Task: estimate the DFT (LDA) result for Hf1 Ir1 Li1 Sn1 [F-43m].
Answer: formation enthalpy -0.8 eV/atom

Q: What does DFT-PBEsol give for PbGe2Si5 [Pmm2]?
A: The formation enthalpy is 0.2 eV/atom.

Q: What does DFT (LDA) give for Al4 As7 B3 [R3m] (remark: doubtful: it includes the strain energy of another functional's geometry)?
A: The formation enthalpy is -0.1 eV/atom.

Q: What does hybrid DFT (HSE06) give for NbCrP [P-62m] (remark: doubtful: it includes the strain energy of another functional's geometry)?
A: The formation enthalpy is -0.5 eV/atom.